formula & system & method & remark & result \\
\hline
pristine W(110) & full inhibitor layer of 1-hexyne (bound by BuCCH → C6H9* + ½ H2), 1.48 nm² periodic slab, molecular surface concentration 5.4 nm⁻² & r2SCAN+rVV10 & this method missed its lab check on layers' densities and losses; the full layer's count is a toss-up & total reaction energy of the layer divided by its number of molecules -3.91 eV; ΔE_r of re-attaching the weakest-held molecule -2.77 eV \\
the gas-phase dissociation MoF4Cl → MoF4 + Cl & - & PBE0-D3(BJ)//ωB97X-D3(BJ) & not checked against measurements & BDE(0 K) 2.65 eV \\